Simulation summary

Crystal	Space group	Case	Method	Remark	Result
KCoMnTe$_{2}$	Cc	-	r2SCAN	-	calculated density 4.96 g/cm^3; ΔE vs. competing phases 100 meV atom⁻¹; cohesive energy 3.28 eV atom⁻¹
Fe$_{3}$GaB	R-3m	-	r2SCAN	-	calculated density 6.92 g/cm^3; ΔE vs. competing phases 234 meV atom⁻¹; cohesive energy 4.56 eV atom⁻¹; D(E$_{F}$) 0.30 per eV per atom
Tl4Zr2Si3O12	R-3c	-	r2SCAN	-	calculated density 6.91 g/cm^3; ΔE vs. competing phases 82 meV atom⁻¹; cohesive energy 5.77 eV atom⁻¹
(110) Pb$_{3}$SnTe$_{4}$ surface	Pm-3m	-	r2SCAN	on (110), next to Pb, Sn and Te	r2SCAN energy of H$_{2}$ fragments coadsorbed on neighboring sites 1.38 eV
(100) CaSc$_{2}$O$_{4}$ surface	Fd-3m	-	PBEsol	may be polar	surface energy per unit area 1.6 J m⁻²
Ba3CaLa2Fe6O16	P4mm	interstitial O	r2SCAN+U	-	O binding energy (one added atom) 0.02 eV; relaxation volume of one O interstitial 1.5 Å³; total magnetic moment of the cell with one extra O atom relative to the pristine cell 0.06 Bohr magnetons; magnitude of ΔV on incorporation of one O atom 1.5 Å³
CsPrTeBr$_{2}$	Cmcm	-	r2SCAN+rVV10	-	average volume per atom 38 Å^3/atom
Sr$_{3}$CdB$_{8}$S$_{16}$	P2	-	r2SCAN	-	ΔH$_{f}$ -0.9 eV atom⁻¹
Ta$_{8}$C$_{7}$	P-3m1	-	r2SCAN	-	compression modulus 320 GPa
Nb$_{3}$N$_{2}$	I4/mmm	-	r2SCAN	-	calculated bandgap energy 0.0 eV
orthorhombic Bi$_{2}$SiO$_{5}$	Cmc2$_{1}$	point defect Vac$_{O}^{×}$, oxygen-rich environment	r2SCAN	-	formation energy E$_{f}$ 3.8 eV
InRh$_{12}$Sb$_{10}$Se$_{13}$	P3	-	r2SCAN+rVV10	-	calculated density 8.40 g/cm^3; ΔE vs. competing phases 27 meV atom⁻¹; cohesive energy 4.38 eV atom⁻¹; D(E$_{F}$) 0.19 per eV per atom